First-principles data

optB88-vdW//rev-vdW-DF2 gives the reaction Ir(chd)* + O* → Ir* + cyclo[CH(O)CHCH2CH2CHCH]* on Ir(111) (chd: 1,3-cyclohexadiene) (remark: this method puts whole depositions too far uphill) an energy change of the surface reaction, each species adsorbed on its own of 1.08 eV.
rev-vdW-DF2//r2SCAN+rVV10 gives the ligand transfer F* + Al(C2H5)3 → C2H5* + AlF(C2H5)2, which hands C2H5 to a top Ga atom (originally bonded to 3 F and 2 O) on fluorinated β-Ga2O3(010), with 11.6 F per nm² (1.37 nm² cell) (remark: not checked against measurements; the surface is metastable, as it has a lower form) a net reaction energy including product desorption, relative to the separated reactants of -1.44 eV, a ΔE from separated reactants to adsorbed products, prior to desorption of -2.84 eV and an E_des of the gaseous product of 1.40 eV.
rev-vdW-DF2//r2SCAN+rVV10 gives the reaction RuCp2 → C10H9Ru* + H* (by C-H scission; RuCp2 = bis(cyclopentadienyl)ruthenium) on bare Pt(111) (1.07 nm² cell) (remark: not checked against measurements; its electronic state is in doubt) a final-state energy with products adsorbed, relative to reactants at infinite separation of -1.43 eV.
r2SCAN+rVV10//rev-vdW-DF2 gives the dissociation of adsorbed CH2CHCH2O into adsorbed CH2CHCHO and H on Rh(111) (remark: not checked against measurements; the slab's lower magnetic state isn't used) an energy change of the surface reaction, each species adsorbed on its own of -0.76 eV.
rev-vdW-DF2//r2SCAN+rVV10 predicts that the reaction Hf(MeCp)2Me2 → C14H19Hf* + H* (by C-H scission; Hf(MeCp)2Me2 = dimethylbis(methylcyclopentadienyl)hafnium) at a full inhibitor layer of aniline (bound by aniline → C6H6N* + ½ H2; 2.0 per nm²), less one molecule per cell, on clean tungsten (110) surface (1.48 nm² cell) (remark: not checked against measurements) has a final-state energy with products adsorbed, relative to reactants at infinite separation of -1.98 eV.
r2SCAN+rVV10 predicts that the reaction [C4H10O3P]H* + HfCl4 → [C4H10O3P]HfCl3* + HCl at a full inhibitor layer of butylphosphonic acid (bound by BuPO3H2 → PC4H10O3* + ½ H2; 5.7 per nm²), less one molecule per cell, on clean ruthenium (0001) surface (1.57 nm² cell) (remark: not checked against measurements; the reference layer relaxed to a lower form) has a final-state energy with products adsorbed, relative to reactants at infinite separation of -1.88 eV and an energy of the separated products relative to the separated reactants of -1.45 eV.
optB88-vdW//r2SCAN+rVV10 gives the reaction Ru(EtCp)2 → C14H17Ru* + H* (by C-H scission; Ru(EtCp)2 = bis(ethylcyclopentadienyl)ruthenium) on clean cobalt (0001) surface (0.84 nm² cell) (remark: not checked against measurements) a final-state energy with products adsorbed, relative to reactants at infinite separation of -1.28 eV.
optB88-vdW//r2SCAN+rVV10 gives the reaction O-[C4H12NSi]* + HfCl4 → O-HfCl3* + [C4H12NSi]Cl* at a full inhibitor layer of (dimethylamino)trimethylsilane (bound by SiMe3(NMe2) → SiC4H12N* + CH3*; 0.9 per nm²) on clean a-Al2O3 surface (1.11 nm² cell) (remark: not checked against measurements; one patch of a glass that a learned potential made) a final-state energy with products adsorbed, relative to reactants at infinite separation of -1.31 eV.
r2SCAN+rVV10//rev-vdW-DF2 predicts that the reaction SiI* + H* → HI* + Si* on Si-terminated hexagonal MoSi2(10-11) (remark: not checked against measurements) has an energy change of the surface reaction, each species adsorbed on its own of 1.48 eV.
RPBE//rev-vdW-DF2 predicts that the reaction Ti(CH3CH(CH3)O)2(NH2)* → Ti(CH3CH(CH3)O)2(NH)* + H* on N/Ti-terminated TiN(100) (remark: this method puts whole depositions too far uphill) has an energy change of the surface reaction, each species adsorbed on its own of 0.44 eV.
r2SCAN+rVV10 predicts that the reaction N-SiH(NMe2)2* + NH2 → N-Si(NMe2)2* + NH3 (hydrogen abstraction by a radical; following N-H* + SiH(NMe2)3 → N-SiH(NMe2)2* + HNMe2; the grafted Si is bonded to one NH of the surface) on β-Si3N4(0001) with respective NH2 and NH surface densities of 6.0 and 6.0 nm⁻² (1.50 nm² cell) (remark: not checked against measurements) has an energy of the separated products relative to the separated reactants of -0.72 eV, a reaction energy at the best site found, after byproduct desorption and relative to the separated reactants of -0.77 eV, a reaction energy ΔE_r before product desorption, referenced to the separated reactants of -1.01 eV and a gaseous product desorption energy of 0.29 eV.
optB88-vdW//rev-vdW-DF2 predicts that the reaction TiCpCl* → TiCl* + (Cp)* on Al-terminated Al3Ti(110) (remark: this method puts whole depositions too far uphill) has an energy change of the surface reaction, each species adsorbed on its own of 1.18 eV.